First-principles data

Within transition-state theory on r²SCAN+rVV10 with PBEsol's prefactor, one Pd adatom at the triangular-microfaceted B step of the Pt(111) surface (remark: this method missed its lab check on barriers; the slab's magnetism may be an artefact) is found to have a rate per path of hopping on the terrace (25 °C) of 5.2e+08 s⁻¹, a rate per path of hopping on the terrace (100 °C) of 2.8e+09 s⁻¹, a rate per path of hopping on the terrace (250 °C) of 1.8e+10 s⁻¹ and a rate per path of hopping on the terrace (400 °C) of 5.3e+10 s⁻¹. Within transition-state theory on PBEsol with r²SCAN+rVV10's prefactor, a single Mn adatom at a square-microfacet (A-type) step on the Au(111) surface (remark: the same calculation in r2SCAN+rVV10 missed its lab check on barriers) is found to have a rate per path of hopping on the terrace (25 °C) of 4.4e+10 s⁻¹.